Computed values

crystal  system  theory  remark  result
amorphous In-Ga-Zn oxide (In:Ga:Zn = 3:2:1)  In atom (neighbours O at 2.07, 2.17, 2.18 and 2.28 Å; H at 1.75 Å; nearest metal Ga at 3.22 Å; 1.75 Å from the defect) at interstitial H (charge -1; as H on metal; nearest metals In at 1.8 Å, Ga at 2.5 Å, Zn at 2.7 Å, In at 3.0 Å and Ga at 3.1 Å)  r²SCAN  not checked against measurements; a learned potential made the glass; usually not the lowest form at this charge; without the cell's charged background, about 0.2 eV higher per unit of positive charge; with the core hole its sign may differ  In 1s BE shift (initial state only) vs. mean In BE of the defect-free film -0.07 eV; initial-state In 1s core-level shift (CLS) from the same atom's binding energy in the pristine structure -0.49 eV
amorphous In-Ga-Zn oxide (In:Ga:Zn = 4:1:1)  In atom (bonded to 5 O; 3.12 Å from the defect) at interstitial H (charge +1; as a hydroxyl; nearest metals Zn at 2.4 Å, Ga at 2.5 Å, In at 2.6 Å, In at 2.8 Å and In at 2.9 Å)  r²SCAN  not checked against measurements; a learned potential made the glass; without the cell's charged background, about 0.2 eV higher per unit of positive charge; with the core hole its sign may differ  In 1s BE shift (initial state only) vs. mean In BE of the defect-free film 0.22 eV; initial-state In 1s core-level shift (CLS) from the same atom's binding energy in the pristine structure 0.06 eV
a-InGaO (In:Ga = 2:1)  In atom (bonded to 5 O; to 6 O without the defect; 2.66 Å from the defect) at an O vacancy (charge +2; the missing O was bonded to 4 In; nearest metals In at 2.3 Å, In at 2.3 Å, In at 2.5 Å, In at 2.7 Å and Ga at 3.8 Å)  r²SCAN  not checked against measurements; a learned potential made the glass; without the cell's charged background, about 0.2 eV higher per unit of positive charge; with the core hole its sign may differ  In 1s BE shift (initial state only) vs. mean In BE of the defect-free film 0.00 eV; initial-state In 1s core-level shift (CLS) from the same atom's binding energy in the pristine structure -0.23 eV
a-In–Ga–Zn–O with cation ratio In:Ga:Zn = 2:1:3  In atom (neighbours O at 2.10, 2.16, 2.16, 2.45 and 2.47 Å; H at 1.83 Å; nearest metal Zn at 3.03 Å; 1.83 Å from the defect) at an O vacancy holding two H (charge 0; as two H on metals; the missing O was bonded to 4 In; nearest metals In at 2.2 Å, In at 2.3 Å, In at 2.4 Å, In at 2.8 Å and Zn at 3.0 Å)  r²SCAN  not checked against measurements; a learned potential made the glass; with the core hole its sign may differ  In 1s BE shift (initial state only) vs. mean In BE of the defect-free film 0.14 eV; initial-state In 1s core-level shift (CLS) from the same atom's binding energy in the pristine structure 0.10 eV
a-In–Ga–Zn–O with cation ratio In:Ga:Zn = 3:1:1  In atom (with a share of the trapped electrons; neighbours O at 2.23, 2.29, 2.30 and 2.39 Å; nearest metal In at 3.07 Å; 1.78 Å from the defect) at an O vacancy with one H 2.2 Å away (charge -1; as H on metal; the missing O was bonded to 4 In; the metals nearest to the vacant site are In at 1.8 Å, In at 2.0 Å, In at 2.4 Å, In at 2.6 Å and In at 3.7 Å)  r²SCAN  not checked against measurements; a learned potential made the glass; it may ionize in a larger cell; metals trap two of the electrons, and in HSE06 such forms are almost never as stable as charge +1; without the cell's charged background, about 0.2 eV higher per unit of positive charge; with the core hole its sign may differ  In 1s BE shift (initial state only) vs. mean In BE of the defect-free film 0.50 eV; initial-state In 1s core-level shift (CLS) from the same atom's binding energy in the pristine structure 0.05 eV
a-InGaO (In:Ga = 1:1)  In atom (bonded to 5 O and 1 H; to 5 O without the defect; 2.14 Å from the defect) at interstitial H (charge -1; as H on metal; nearest metals Ga at 1.8 Å, In at 2.1 Å, In at 2.3 Å, In at 3.0 Å and Ga at 3.3 Å)  r²SCAN  not checked against measurements; a learned potential made the glass; usually not the lowest form at this charge; without the cell's charged background, about 0.2 eV higher per unit of positive charge; with the core hole its sign may differ  In 1s BE shift (initial state only) vs. mean In BE of the defect-free film -0.04 eV; initial-state In 1s core-level shift (CLS) from the same atom's binding energy in the pristine structure -0.03 eV
a-InGaO (In:Ga = 3:1)  In atom (bonded to 6 O; 2.49 Å from the defect) at interstitial H (charge +1; as a hydroxyl; nearest metals Ga at 2.5 Å, In at 2.5 Å, In at 2.6 Å, In at 2.6 Å and In at 3.1 Å)  r²SCAN  not checked against measurements; a learned potential made the glass; without the cell's charged background, about 0.2 eV higher per unit of positive charge; with the core hole its sign may differ  In 1s BE shift (initial state only) vs. mean In BE of the defect-free film -0.06 eV; initial-state In 1s core-level shift (CLS) from the same atom's binding energy in the pristine structure 0.09 eV
a-InGaO (In:Ga = 1:5)  In atom (bonded to 5 O and 1 H; to 6 O without the defect; 1.96 Å from the defect) at interstitial H (charge -1; as H on metal; nearest metals In at 1.8 Å, In at 2.0 Å, Ga at 2.8 Å, Ga at 2.8 Å and In at 3.2 Å)  r²SCAN  not checked against measurements; a learned potential made the glass; usually not the lowest form at this charge; includes a lasting rearrangement of the glass; without the cell's charged background, about 0.2 eV higher per unit of positive charge; with the core hole its sign may differ  In 1s BE shift (initial state only) vs. mean In BE of the defect-free film 0.06 eV; initial-state In 1s core-level shift (CLS) from the same atom's binding energy in the pristine structure 0.00 eV
low-density amorphous InGaZnO4 (5.24 g/cm³)  In atom (bonded to 5 O; 3.56 Å from the defect) at an O vacancy with one H 4.2 Å away (charge -1; as H on metal; the missing O was bonded to 2 In and 1 Zn; the metals nearest to the vacant site are In at 1.6 Å, In at 1.8 Å, Zn at 2.2 Å, Zn at 2.6 Å and In at 3.4 Å)  r²SCAN  not checked against measurements; a learned potential made the glass; metals trap two of the electrons, and in HSE06 such forms are almost never as stable as charge +1; without the cell's charged background, about 0.2 eV higher per unit of positive charge; with the core hole its sign may differ  In 1s BE shift (initial state only) vs. mean In BE of the defect-free film 0.19 eV; initial-state In 1s core-level shift (CLS) from the same atom's binding energy in the pristine structure -0.07 eV
a-In–Ga–Zn–O with cation ratio In:Ga:Zn = 2:3:1  In atom (bonded to 5 O; to 6 O without the defect; 2.51 Å from the defect) at an O vacancy (charge +2; the missing O was bonded to 2 In and 1 Ga; nearest metals In at 1.7 Å, Ga at 2.1 Å, In at 2.5 Å, Ga at 2.8 Å and Zn at 3.0 Å)  r²SCAN  not checked against measurements; a learned potential made the glass; includes a lasting rearrangement of the glass; without the cell's charged background, about 0.2 eV higher per unit of positive charge; with the core hole its sign may differ  In 1s BE shift (initial state only) vs. mean In BE of the defect-free film 0.52 eV; initial-state In 1s core-level shift (CLS) from the same atom's binding energy in the pristine structure 0.70 eV
a-In–Ga–Zn–O with cation ratio In:Ga:Zn = 1:1:4  In atom (bonded to 6 O; 3.84 Å from the defect) at an O vacancy with one H 3.0 Å away (charge -1; as H on metal; the missing O was bonded to 1 In and 2 Zn; the metals nearest to the vacant site are In at 1.5 Å, Zn at 1.7 Å, Zn at 2.6 Å, Ga at 3.1 Å and Zn at 3.1 Å)  r²SCAN  not checked against measurements; a learned potential made the glass; metals trap two of the electrons, and in HSE06 such forms are almost never as stable as charge +1; without the cell's charged background, about 0.2 eV higher per unit of positive charge; with the core hole its sign may differ  In 1s BE shift (initial state only) vs. mean In BE of the defect-free film -0.35 eV; initial-state In 1s core-level shift (CLS) from the same atom's binding energy in the pristine structure -0.06 eV
a-InZnO (In:Zn = 1:1)  In atom (bonded to 5 O; 2.60 Å from the defect) at an O vacancy holding one H (charge +1; as H on metal; the missing O was bonded to 3 In; nearest metals In at 1.9 Å, In at 2.3 Å, In at 2.6 Å, Zn at 3.3 Å and Zn at 3.3 Å)  r²SCAN  not checked against measurements; a learned potential made the glass; includes a lasting rearrangement of the glass; without the cell's charged background, about 0.2 eV higher per unit of positive charge; with the core hole its sign may differ  In 1s BE shift (initial state only) vs. mean In BE of the defect-free film 0.15 eV; initial-state In 1s core-level shift (CLS) from the same atom's binding energy in the pristine structure -0.19 eV
a-InZnO (In:Zn = 2:1)  In atom (bonded to 5 O; 3.14 Å from the defect) at interstitial H (charge +1; as a hydroxyl; nearest metals In at 2.6 Å, In at 2.7 Å, In at 3.0 Å, In at 3.1 Å and In at 3.1 Å)  r²SCAN  not checked against measurements; a learned potential made the glass; includes a lasting rearrangement of the glass; without the cell's charged background, about 0.2 eV higher per unit of positive charge; with the core hole its sign may differ  In 1s BE shift (initial state only) vs. mean In BE of the defect-free film -0.18 eV; initial-state In 1s core-level shift (CLS) from the same atom's binding energy in the pristine structure 0.11 eV
a-In–Ga–Zn–O with cation ratio In:Ga:Zn = 2:1:1  In atom (neighbours O at 2.07, 2.10, 2.12, 2.21 and 2.22 Å; nearest metal Zn at 3.15 Å), pristine, quenched model 8  r²SCAN  not checked against measurements; a learned potential made the glass  In 1s BE shift (initial state only) vs. mean In BE of the defect-free film -0.07 eV
amorphous In-Ga-Zn oxide (In:Ga:Zn = 2:2:1)  In atom (bonded to 6 O; 2.71 Å from the defect) at interstitial H (charge +1; as a hydroxyl; nearest metals In at 2.7 Å, Zn at 2.9 Å, In at 3.0 Å, Zn at 3.0 Å and In at 3.0 Å)  r²SCAN  not checked against measurements; a learned potential made the glass; includes a lasting rearrangement of the glass; without the cell's charged background, about 0.2 eV higher per unit of positive charge; with the core hole its sign may differ  In 1s BE shift (initial state only) vs. mean In BE of the defect-free film 0.10 eV; initial-state In 1s core-level shift (CLS) from the same atom's binding energy in the pristine structure 0.23 eV
a-In–Ga–Zn–O with cation ratio In:Ga:Zn = 2:1:2  In atom (bonded to 6 O; 3.76 Å from the defect) at an O vacancy (charge 0; the missing O was bonded to 1 Ga and 3 Zn; nearest metals Zn at 1.2 Å, Ga at 1.9 Å, Zn at 2.3 Å, Zn at 2.6 Å and Zn at 3.6 Å)  r²SCAN  not checked against measurements; a learned potential made the glass; with the core hole its sign may differ  In 1s BE shift (initial state only) vs. mean In BE of the defect-free film -0.36 eV; initial-state In 1s core-level shift (CLS) from the same atom's binding energy in the pristine structure 0.02 eV
amorphous In-Zn oxide (In:Zn = 5:1)  In atom (bonded to 5 O; 3.71 Å from the defect) at an O vacancy (charge 0; the missing O was bonded to 3 In and 1 Zn; nearest metals In at 2.0 Å, In at 2.2 Å, In at 2.5 Å, Zn at 3.3 Å and In at 3.5 Å)  r²SCAN  not checked against measurements; a learned potential made the glass; it may ionize in a larger cell; with the core hole its sign may differ  In 1s BE shift (initial state only) vs. mean In BE of the defect-free film -0.20 eV; initial-state In 1s core-level shift (CLS) from the same atom's binding energy in the pristine structure -0.17 eV
a-InGaO (In:Ga = 1:2)  In atom (bonded to 6 O; to 5 O without the defect; 3.98 Å from the defect) at an O vacancy (charge +2; the missing O was bonded to 1 In and 2 Ga; nearest metals In at 2.1 Å, Ga at 2.2 Å, Ga at 2.4 Å, Ga at 3.0 Å and Ga at 3.7 Å)  r²SCAN  not checked against measurements; a learned potential made the glass; includes a lasting rearrangement of the glass; without the cell's charged background, about 0.2 eV higher per unit of positive charge; with the core hole its sign may differ  In 1s BE shift (initial state only) vs. mean In BE of the defect-free film 0.19 eV; initial-state In 1s core-level shift (CLS) from the same atom's binding energy in the pristine structure -0.37 eV
a-In–Ga–Zn–O with cation ratio In:Ga:Zn = 10:1:1  In atom (bonded to 4 O; 3.36 Å from the defect) at interstitial H (charge +1; as a hydroxyl; nearest metals In at 2.5 Å, In at 2.6 Å, In at 2.6 Å, In at 2.8 Å and In at 3.1 Å)  r²SCAN  not checked against measurements; a learned potential made the glass; includes a lasting rearrangement of the glass; without the cell's charged background, about 0.2 eV higher per unit of positive charge; with the core hole its sign may differ  In 1s BE shift (initial state only) vs. mean In BE of the defect-free film 0.73 eV; initial-state In 1s core-level shift (CLS) from the same atom's binding energy in the pristine structure -0.02 eV
amorphous In-Zn oxide (In:Zn = 1:2)  In atom (bonded to 6 O; 2.69 Å from the defect) at interstitial H (charge +1; as a hydroxyl; nearest metals Zn at 2.4 Å, Zn at 2.5 Å, Zn at 2.6 Å, Zn at 2.7 Å and In at 2.7 Å)  r²SCAN  not checked against measurements; a learned potential made the glass; without the cell's charged background, about 0.2 eV higher per unit of positive charge; with the core hole its sign may differ  In 1s BE shift (initial state only) vs. mean In BE of the defect-free film 0.27 eV; initial-state In 1s core-level shift (CLS) from the same atom's binding energy in the pristine structure 0.21 eV
a-In–Ga–Zn–O with cation ratio In:Ga:Zn = 5:1:6  In atom (bonded to 5 O; 3.45 Å from the defect) at an O vacancy (charge 0; the missing O was bonded to 3 In; nearest metals In at 1.5 Å, In at 2.2 Å, In at 2.6 Å, In at 3.5 Å and Zn at 3.5 Å)  r²SCAN  not checked against measurements; a learned potential made the glass; includes a lasting rearrangement of the glass; with the core hole its sign may differ  In 1s BE shift (initial state only) vs. mean In BE of the defect-free film 0.13 eV; initial-state In 1s core-level shift (CLS) from the same atom's binding energy in the pristine structure 0.02 eV
a-In–Ga–Zn–O with cation ratio In:Ga:Zn = 1:3:6  In atom (with a share of the trapped electrons; neighbours O at 2.15, 2.25, 2.27 and 2.55 Å; nearest metal Zn at 2.73 Å; 1.64 Å from the defect) at an O vacancy with one H 3.6 Å away (charge -1; as H on metal; the missing O was bonded to 4 Zn; the metals nearest to the vacant site are Zn at 1.6 Å, In at 1.6 Å, Zn at 1.9 Å, Zn at 3.3 Å and Zn at 3.5 Å)  r²SCAN  not checked against measurements; a learned potential made the glass; metals trap two of the electrons, and in HSE06 such forms are almost never as stable as charge +1; without the cell's charged background, about 0.2 eV higher per unit of positive charge; with the core hole its sign may differ  In 1s BE shift (initial state only) vs. mean In BE of the defect-free film 0.42 eV; initial-state In 1s core-level shift (CLS) from the same atom's binding energy in the pristine structure 0.65 eV
a-In–Ga–Zn–O with cation ratio In:Ga:Zn = 1:1:2  In atom (bonded to 5 O; 2.96 Å from the defect) at an O vacancy with one H 3.1 Å away (charge -1; as H on metal; the missing O was bonded to 2 Ga and 1 Zn; the metals nearest to the vacant site are In at 1.8 Å, Zn at 2.1 Å, Ga at 2.7 Å, In at 3.0 Å and Ga at 3.1 Å)  r²SCAN  not checked against measurements; a learned potential made the glass; it may ionize in a larger cell; metals trap two of the electrons, and in HSE06 such forms are almost never as stable as charge +1; without the cell's charged background, about 0.2 eV higher per unit of positive charge; with the core hole its sign may differ  In 1s BE shift (initial state only) vs. mean In BE of the defect-free film -0.64 eV; initial-state In 1s core-level shift (CLS) from the same atom's binding energy in the pristine structure -0.12 eV
a-In–Ga–Zn–O with cation ratio In:Ga:Zn = 1:3:2  In atom (bonded to 5 O; 2.68 Å from the defect) at an O vacancy (charge +2; the missing O was bonded to 1 In, 1 Ga and 2 Zn; nearest metals Ga at 2.0 Å, Zn at 2.1 Å, Zn at 2.5 Å, In at 2.7 Å and Ga at 3.5 Å)  r²SCAN  not checked against measurements; a learned potential made the glass; includes a lasting rearrangement of the glass; without the cell's charged background, about 0.2 eV higher per unit of positive charge; with the core hole its sign may differ  In 1s BE shift (initial state only) vs. mean In BE of the defect-free film 0.27 eV; initial-state In 1s core-level shift (CLS) from the same atom's binding energy in the pristine structure 0.69 eV